First-principles data

Compound	Space group	System	Theory	Remark	Result
Zr4InGeN2	P-6m2, hexagonal	-	r2SCAN+SOC	-	D(E) averaged from about 0.4 eV below to about 0.4 eV above EF 0.421 states/eV per atom
FeIrPt6	I4/mmm	-	GGA-PBEsol	-	incompressibility 283 GPa
MgAg2TiS4	I-4, tetragonal	-	PET-OMat-S+D3(BJ) (machine-learned potential)	-	volume 22.1 Å³/atom
Hf3Fe2In3	P31m, trigonal	Ga dopant on an In site, 1 out of 9	HSE	-	D(E) averaged from about 0.4 eV below to about 0.4 eV above EF 0.548 states/eV per atom
InGa4Sb5 (010) surface	Imm2, orthorhombic	10.9 Å thick film	HSE	-	calculated bandgap 1.04 eV
K4H4Se2Mo5O23	C2, monoclinic	N dopant on an O site (site 1 of 24), 1 out of 46	DFT-LDA	-	calculated electronic gap between occupied and empty levels 1.087 eV
Mg3Cu2In2	P2/m, monoclinic	-	BEEF-vdW	-	D(E) averaged from about 0.4 eV below to about 0.4 eV above EF 0.334 states/eV per atom
Th2S2SeH2	R-3m	sheet, 2 layers	HSE06+D3(BJ)	-	IP 7.80 eV
Ba2SrPt7B2	C2/m	neutral Ba vacancy, 36-atom cell	BEEF-vdW	-	D(E) averaged from about 0.4 eV below to about 0.4 eV above EF 0.287 states/eV per atom
Pt3Pd5	R-3m, rhombohedral	-	WC	-	D(E) averaged from about 0.4 eV below to about 0.4 eV above EF 1.653 states/eV per atom
Sc2CoPt3Si4	P-4m2	-	r²SCAN	-	D(E) averaged from about 0.4 eV below to about 0.4 eV above EF 0.448 states/eV per atom
Ti5Se4	I4/m, tetragonal	Sc dopant on a Ti site (7-fold site), 1 out of 15	PET-OMat-S (machine-learned potential)	-	substitution energy E_sub -0.35 eV
BaIrO2	Cmcm, orthorhombic	-	HISS	-	calculated bandgap 0.00 eV
V3Mo4	R-3, rhombohedral	neutral vanadium vacancy, 28-atom simulation cell	SG4	-	D(E) averaged from about 0.4 eV below to about 0.4 eV above EF 0.841 states/eV per atom
Na2ZrSe3	C2/m, monoclinic	-	r²SCAN	doubtful: it includes the strain energy of another functional's geometry	ΔEf -1.56 eV per atom
TiRe3Pd10Cu2	Pmmm, orthorhombic	-	GGA-PBEsol	-	calculated density 13.14 g/cm^3; avg. NN distance rNN 2.706 angstrom; lattice constant a 5.445 angstrom; b lattice parameter 5.471 angstrom; c 7.626 angstrom; mean Ti–neighbor distance (12 nearest neighbors) 2.710 angstrom